First-principles data

When PtMo$_{3}$Nb$_{3}$Ta (Pmmm) is calculated with r2SCAN, the mean distance from Ta to its 8 nearest neighbours is 2.812 Å.
When MoW$_{3}$Ta$_{2}$ (Amm2) is calculated with r2SCAN, the mean distance from Ta to its 8 nearest neighbours is 2.792 Å.